Within ωB97X-D3(BJ), gas-phase protolytic ligand exchange between Ti(CH$_{3}$)Cl$_{3}$ and CH$_{3}$CH(CH$_{3}$)OH forming Ti(CH$_{3}$CH(CH$_{3}$)O)Cl$_{3}$ and CH$_{4}$ is found to have an entropy of reaction at 298 K and 1 bar of -30.2 J/(mol K) and a zero-point energy correction to the reaction enthalpy of 0.8 kJ mol⁻¹.